{"formula": "Si(001)-(2×1)-H surface", "case": "reaction Ge2H6(g) + H* → GeH3* + GeH4(g) (exchange with a surface group; the molecule's Ge atom gives one of its own H atoms to the leaving group, and takes the surface's) at a surface Si atom, 2.36 nm² surface cell", "xc": "transition-state theory on ωB97M-V//r2SCAN+rVV10 with a CCSD(T) cluster correction", "remark": "not checked against measurements; a lower path may exist", "log10 of the number of barrier crossings per second per free site from the gas at 1 Torr, 400 °C": -8.8, "log10 of the number of barrier crossings per second per free site from the gas at 1 Torr, 600 °C": -6.1, "log10 of the number of barrier crossings per second per free site from the gas at 1 Torr, 800 °C": -4.3, "log10 of the number of barrier crossings per second per free site from the gas at 1 Torr, 1000 °C": -3.1, "log10 of the surface reaction rate constant in s⁻¹, starting from the adsorbed state, at 400 °C": -1.0, "log10 of the surface reaction rate constant in s⁻¹, starting from the adsorbed state, at 600 °C": 2.3}
{"formula": "gaseous SnMe(vinyl)⁺", "case": "doublet, cation of: methyl(vinyl)tin", "xc": "ωB97X-D3(BJ)", "charge on the Sn atom from Hirshfeld population analysis (HPA) [e]": 0.82, "Hirshfeld charge on the CH₃ ligand [e]": 0.08, "vinyl ligand charge (Hirshfeld) [e]": 0.10, "Hirshfeld Nα − Nβ for the Sn atom": 0.65, "Hirshfeld spin on the Me ligand": 0.19, "Hirshfeld α − β electron population of the CH=CH₂ ligand": 0.16}
{"formula": "Ru(EtCp)(dmpd) adsorbed on Ru(0001) precovered with 5.0 O per nm²", "case": "1.59 nm² cell, dmpd: 2,4-dimethylpentadienyl", "xc": "optB88-vdW//rev-vdW-DF2", "remark": "the same calculation in rev-vdW-DF2 missed its lab check on clean surfaces", "adsorption energy ΔE_ads (exothermic negative) [eV]": -1.73, "weakening of adsorption relative to the clean surface (positive if weaker) [eV]": -0.24}
{"formula": "Σ19 (331)[1-10] symmetric tilt grain boundary in diamond-cubic C", "xc": "HSE", "remark": "not checked against measurements", "work of separation [J m⁻²]": 8.98}